PBEsol on HSE06 geometries predicts that Ni on Si's site in 4H-SiC (P63mc) (4H polytype, charge -1, spin 3/2, on the hexagonal site of Si, about C3v symmetry, nucleus: C with 3 Si at 1.84 to 1.85 Å and 1 Ni at 1.99 Å, 1.99 Å from the atom with the most spin) has an isotropic HFCC for ¹³C of 14.6 MHz, a b(¹³C) (where A∥ = a + 2b) of 5.59 MHz and a spin density integrated over the atom's Voronoi cell of 0.215 electrons.
DD-PBE0 on HSE06 geometries predicts that a vacancy of C in C (Fd-3m) (charge -2, spin 1, about C3v symmetry, nucleus: C with 4 C at 1.54 to 1.55 Å, 2.45 Å from the atom with the most spin, mean of 6 alike) has an isotropic HFCC for ¹³C of 14.9 MHz, a b(¹³C) (where A∥ = a + 2b) of 1.88 MHz and a spin density integrated over the atom's Voronoi cell of 0.029 electrons.